Simulation summary

According to PW91, a 2D sheet of WVSe₂S₂ (remark: doubtful) has a work function of 5.60 eV.
According to LDA, the (010) surface of WMo in Cmmm (9.0 Å film) has a work function of 5.04 eV.
According to r2SCAN, orthorhombic TiNbSi₄(110) surface in F222 (4.1 Å film) has a work function of 4.12 eV.
At the PBEsol level, a (100) film of Pt2GeSi (about 7 Å thick (on the ordered crystal's own axes)) shows a work function of 4.90 eV.
At the PW91 level, trigonal TaNb₂Ru₉(0001) surface in P3̄m1 (20.0 Å film) shows a work function of 4.42 eV.
According to PBE, a 2D sheet of Ti₂WSSe₅ has a work function of 5.67 eV.
According to r2SCAN, an As_Se center (10-fold site) in a sheet of PdTa₂S₄Se₂ (16.7% As) (remark: doubtful) has a work function of 5.29 eV.
According to optB86b-vdW, a 2D sheet of monoclinic AlVSe₄ in P2/m (1 layer) has a work function of 5.68 eV.
At the vdW-DF-C09 level, a 2D sheet of monoclinic Zr₂SSe₂Te in Pm (1 layer) shows a work function of 4.99 eV.
At the LDA level, the (100) surface of K2NiAs2 in Cmcm (12.8 Å film) shows a work function of 2.81 eV.
At the r2SCAN level, a P_S center (site 2 of 3) in a sheet of ordered MoS₁.₅Se₀.₅ (5.56% P) (remark: doubtful) shows a work function of 5.70 eV.
According to LDA, a (110) slab of LuAuSn (about 7 Å thick) has a work function of 4.48 eV.